We ran PBEsol on BaIn4O7 (space group Pmmn) and found that its median optical transition energy E_med is 7.162 eV.
When wolframite InTaO4 (space group P2/c) ((010)-plane biaxial strain: +2%, cell clamped out of plane) is calculated with r2SCAN, the median optical transition energy E_med is 7.825 eV, the strain energy per atom is 12.30 meV atom⁻¹ and the average in-plane stress (tensile positive) is 8.271 GPa.